Simulation summary

## Mg2HfS3O [Cm]
r2SCAN results
mean distance between the hafnium site and the 2 closest atoms: 2.113 angstrom